Simulation summary

| formula | space group | system | method | result |
|---|---|---|---|---|
| Cs2AgGaCl6 | Fm-3m, No. 225 | - | HSE06 | calculated minimum vertical band gap 2.530 eV |
| MgTl2SiSe4 | I-42m, No. 121 | (100)-oriented surface, 4.0 Å slab | TASK | VBM depth below vacuum 5.93 eV |